Calculated properties

Crystal  Space group  Theory  Result
Ag3VO4  Pmn21  r2SCAN meta-GGA  hole mass (along b) 1.6 m_e; hole mass (along a) 3.9 m_e; hole mass (along c) 11 m_e
KBrO3 (potassium bromate)  #160  r2SCAN meta-GGA  hole mass (in the ab plane) 2.4 m_e; hole mass (along c) 1.1 m_e
Ba2CuO2F  #166  r2SCAN meta-GGA  hole mass (in the ab plane) 8.9 m_e
K2CuCoCl6  P-1  r2SCAN+U  hole mass (normal to the ab plane) 1.6 m_e; hole mass (at 2° from a) 4.2 m_e; hole mass (at 2° from b) 5.6 m_e
Cs3Nb2AsSe11  Cc  r2SCAN+rVV10  hole mass (along [10−1]) 1.4 m_e; hole mass (along b) 11 m_e; hole mass (at 23° from [101]) 13 m_e
Ba3GaSb3 (barium gallium antimonide)  #64  r2SCAN+rVV10  hole mass (along c) 0.29 m_e; hole mass (along b) 0.69 m_e; hole mass (along a) 1.3 m_e
Sc3VO7 (scandium vanadium oxide)  #20  r2SCAN meta-GGA  hole mass (along a) 1.1 m_e; hole mass (along b) 2.3 m_e; hole mass (along c) 2.4 m_e
YZr9O20 (yttrium zirconium oxide)  #1  r2SCAN meta-GGA  hole mass (at 40° from a) 1.8 m_e; hole mass (at 8° from c) 10 m_e; hole mass (at 37° from the normal to the ac plane) 15 m_e
KV2O4(IO3)3  Ima2  r2SCAN meta-GGA  hole mass (along c) 0.90 m_e; hole mass (along a) 8.8 m_e; hole mass (along b) 15 m_e
HgB12H12  C2/c  r2SCAN meta-GGA  hole mass (along b) 0.74 m_e; hole mass (at 2° from a) 2.4 m_e; hole mass (at 2° from the normal to the ab plane) 49 m_e
B4PoO8  #15  r2SCAN meta-GGA  hole mass (at 15° from the normal to the ab plane) 1.7 m_e; hole mass (at 15° from a) 4.3 m_e; hole mass (along b) 13 m_e
Cs2Ag2GeS4  #70  r2SCAN+rVV10  hole mass (along c) 0.81 m_e; hole mass (along b) 2.5 m_e; hole mass (along a) 5.8 m_e
SrAgFe2Cl8 (strontium silver iron chloride)  #12  r2SCAN+U+rVV10  hole mass (along b) 4.3 m_e
Co(BF4)2 (cobalt(II) tetrafluoroborate)  #15  r2SCAN+U+rVV10  hole mass (along c) 14 m_e
C26H18I2N2Pd  P-1  r2SCAN+rVV10  hole mass (at 7° from b) 4.0 m_e; hole mass (at 20° from the normal to the bc plane) 18 m_e; hole mass (at 11° from [10−1]) 42 m_e
FrPH  P1  r2SCAN+rVV10  hole mass (at 11° from b) 1.8 m_e; hole mass (at 21° from [1−11]) 7.6 m_e; hole mass (at 20° from the normal to the ab plane) 18 m_e
Na2Ba6Si4O15  #14  r2SCAN meta-GGA  hole mass (at 2° from the normal to the bc plane) 1.8 m_e; hole mass (along b) 2.3 m_e; hole mass (at 2° from c) 16 m_e
In5As3Se3  #25  r2SCAN+rVV10  hole mass (along a) 0.40 m_e; hole mass (along c) 2.5 m_e
YCuS2 (yttrium copper sulfide)  #14  r2SCAN meta-GGA  hole mass (at 5° from [101]) 0.45 m_e; hole mass (at 8° from [10−1]) 1.4 m_e; hole mass (along b) 1.6 m_e
TlRh(CO3)2  #148  r2SCAN meta-GGA  hole mass (in the ab plane) 1.6 m_e; hole mass (along c) 2.0 m_e
IrSbBr6  #5  r2SCAN+rVV10  hole mass (at 12° from [101]) 1.2 m_e; hole mass (at 14° from [10−1]) 2.2 m_e; hole mass (along b) 2.7 m_e
monoclinic germanium phosphide  #12  r2SCAN+rVV10  hole mass (at 5° from a) 0.17 m_e; hole mass (along b) 0.90 m_e; hole mass (at 5° from the normal to the ab plane) 2.9 m_e
Li2GeSe3  #9  r2SCAN meta-GGA  hole mass (at 11° from c) 0.38 m_e; hole mass (at 11° from the normal to the bc plane) 2.4 m_e; hole mass (along b) 5.0 m_e
Rb2RhNp3O12 (rubidium rhodium neptunium oxide)  #2  r2SCAN meta-GGA  hole mass (at 3° from [10−1]) 1.3 m_e; hole mass (along [1−11]) 12 m_e; hole mass (at 5° from b) 15 m_e
Mg(HF)2(AsF6)2  #2  r2SCAN+rVV10  hole mass (at 20° from [1−1−1]) 38 m_e
C12H18N2O2  #14  r2SCAN+rVV10  hole mass (along b) 5.4 m_e; hole mass (at 3° from c) 6.5 m_e; hole mass (at 3° from the normal to the bc plane) 17 m_e
Sr2CrHfO6 (strontium chromium hafnium oxide)  #87  r2SCAN+U  hole mass (in the ab plane) 5.8 m_e; hole mass (along c) 2.8 m_e
Ge2SiAs3  #12  r2SCAN+rVV10  hole mass (along a) 0.21 m_e; hole mass (along b) 0.68 m_e; hole mass (normal to the ab plane) 7.2 m_e
Ba6Y2W3O18 (barium yttrium tungsten oxide)  #166  r2SCAN meta-GGA  hole mass (in the ab plane) 3.3 m_e; hole mass (along c) 7.9 m_e
YRhO3 (yttrium rhodium oxide)  #15  r2SCAN meta-GGA  hole mass (at 6° from [101]) 3.7 m_e; hole mass (along b) 4.3 m_e; hole mass (at 9° from [10−1]) 13 m_e
K6Cu2O5 (potassium copper oxide)  #12  r2SCAN meta-GGA  hole mass (along [101]) 1.3 m_e
GaPSe3S  P1  r2SCAN+rVV10  hole mass (at 22° from [011]) 0.62 m_e; hole mass (at 20° from [110]) 0.67 m_e; hole mass (at 12° from [1−11]) 1.2 m_e